Computed values

At the r2SCAN+rVV10 level, hexagonal AlN (layered, basal planes fixed flat) with site occupancies of 2.08% Ti (cation) and 2.08% C (anion) (stress-free, Al₄₇TiCN₄₇ SQS supercell, one configuration) shows an effective coordination number of Al of 4.7, a mean bond length of Al of 1.947 Å, an effective coordination number of Ti of 4.8, a mean bond length of Ti of 1.998 Å, an effective coordination number of N of 4.7 and a mean bond length of N of 1.948 Å.
According to r2SCAN+rVV10, antipolar o-HfO₂ (Pbca) with 3.12% of cation sites occupied by Al and 3.12% by V (stress-free, Hf₃₀AlVO₆₄ SQS supercell, one configuration) has an effective coordination number of Al of 5.5, a mean bond length of Al of 1.974 Å, an effective coordination number of Hf of 6.8, a mean bond length of Hf of 2.130 Å, an effective coordination number of V of 5.3 and a mean bond length of V of 1.918 Å.
At the r2SCAN+rVV10 level, layered hexagonal (held flat) AlN with Zn on 8.33% of the cation sites and Ti on 8.33% of the cation sites (clamped to the wurtzite phase's (0001) plane at 0% biaxial strain, one quasi-random Al40Zn4Ti4N48 cell) shows an effective coordination number of Al of 3.5, a mean bond length of Al of 1.829 Å, an effective coordination number of Zn of 3.4, a mean bond length of Zn of 1.918 Å, an effective coordination number of Ti of 4.0 and a mean bond length of Ti of 1.893 Å.
According to r2SCAN+rVV10, Ca/Hf co-doped zinc-blende Al₀.₆₇Sc₀.₃₃N (8.33% Ca and 8.33% Hf, as fractions of cation sites) (stress-free, Al₂₄Sc₁₆Hf₄Ca₄N₄₈ SQS supercell, one configuration) has an effective coordination number of Al of 4.0, a mean bond length of Al of 1.923 Å, an effective coordination number of Sc of 3.9, a mean bond length of Sc of 2.080 Å, an effective coordination number of Ca of 4.0 and a mean bond length of Ca of 2.295 Å.
According to r2SCAN+rVV10, polar orthorhombic (Pca21) Hf0.5Zr0.5O2 with Al on 6.25% of the cation sites and Ta on 6.25% of the cation sites ((001) film at 0% biaxial strain, one quasi-random Hf14Zr14Al2Ta2O64 cell) has an effective coordination number of Al of 5.7, a mean bond length of Al of 1.960 Å, an effective coordination number of Hf of 6.6, a mean bond length of Hf of 2.122 Å, an effective coordination number of Zr of 6.6 and a mean bond length of Zr of 2.139 Å.